Computed values

DFT-r2SCAN run on cadmoselite (cadmium selenide), (10-10) facet, 7.5-Å-thick slab finished: electron affinity χ = 4.23 eV; vs measured: CdSe (wurtzite, P63mc): electron affinity = 4.95 eV (300 K)
DFT (LDA) run on PdTeO₃ (space group P2₁/m, no. 11), two-dimensional structure, number of layers: 2 finished: electron affinity χ = 3.94 eV
r2SCAN+rVV10 run on CoC₄N₂H₄Cl₂, two-dimensional structure (remark: doubtful: the run may have ended in a false, metastable or unconverged electronic or spin state) finished: electron affinity χ = 4.87 eV
r2SCAN+D3(BJ)-ATM+SOC run on Cs2TlSb (space group Imm2), (100) surface, 6.9 Å film finished: electron affinity χ = 2.22 eV
DFT-PBEsol run on Ge₂O₃, two-dimensional structure finished: electron affinity χ = 2.25 eV
DFT-PBEsol run on RbClF (space group I4/mmm), (100) surface, 7.9 Å film finished: electron affinity χ = 3.09 eV
optB88-vdW run on NaPbIrH6 (space group F-43m), (110) surface, 5.2 Å film finished: electron affinity χ = 2.77 eV
DFT (LDA) run on Li₂PbGeS₃Se(010) slab (space group Cm, no. 8), 18.4-Å-thick slab finished: electron affinity χ = 3.40 eV